According to r²SCAN+D4, CdAg in P4/nmm has an average DOS within approximately ±0.2 eV of the Fermi level of 0.250 states/eV per atom and a Fermi velocity averaged over the Fermi surface of 13.13 10⁵ m/s.

According to PBEsol, MnGa in P213, no. 198 (15 GPa) has an average DOS within approximately ±0.2 eV of the Fermi level of 0.797 states/eV per atom, a spin polarization P close to the Fermi level of -14.21 % and a highest spin moment of any atom of 1.650 μ_B.

At the HSE06 level, SrNiAuCd in R3m, no. 160 (+4.5% (11-20) biaxial strain) shows an average DOS within approximately ±0.2 eV of the Fermi level of 0.379 states/eV per atom, a Fermi velocity averaged over the Fermi surface of 6.870 10⁵ m/s and a mean biaxial stress (tension positive) of 2.500 GPa.

At the OFR2 level, C49 HfSi2 shows an average DOS within approximately ±0.2 eV of the Fermi level of 0.247 states/eV per atom.

At the r²SCAN+SOC level, Mo5Pt3 in Cmmm, no. 65 (lattice fixed to that of Nb5Pt3) shows an average DOS within approximately ±0.2 eV of the Fermi level of 0.931 states/eV per atom.

According to r²SCAN+rVV10, V2C in R-3m, no. 166 (lattice fixed to that of Mo2C) has an average DOS within approximately ±0.2 eV of the Fermi level of 0.993 states/eV per atom and a Fermi velocity averaged over the Fermi surface of 1.908 10⁵ m/s.

At the r2SCAN level, MgY2Ag in Fm-3m, no. 225 shows an average DOS within approximately ±0.2 eV of the Fermi level of 0.943 states/eV per atom, a Fermi velocity averaged over the Fermi surface of 3.367 10⁵ m/s, a direction-averaged Drude plasma frequency of 3.929 eV and an orientation-averaged ρλ product of 13.17 10⁻¹⁶ Ω m².

According to HSE06, Pt6AgSb in Fm-3m, no. 225 (lattice fixed to that of Pt6CuSb) has an average DOS within approximately ±0.2 eV of the Fermi level of 0.463 states/eV per atom.

According to r2SCAN, Mg4AuGa in I422, no. 97 has an average DOS within approximately ±0.2 eV of the Fermi level of 0.334 states/eV per atom.

According to WC, Ni2CuSn in I4/mmm, no. 139 (+2% (001) biaxial strain) has an average DOS within approximately ±0.2 eV of the Fermi level of 0.613 states/eV per atom and a Fermi velocity averaged over the Fermi surface of 5.081 10⁵ m/s.

According to vdW-DF-cx, VPd3Se4 in P-43m, no. 215 has an average DOS within approximately ±0.2 eV of the Fermi level of 1.115 states/eV per atom.

At the HSE03 level, CaRuRhP2 in I-4m2 shows an average DOS within approximately ±0.2 eV of the Fermi level of 0.273 states/eV per atom.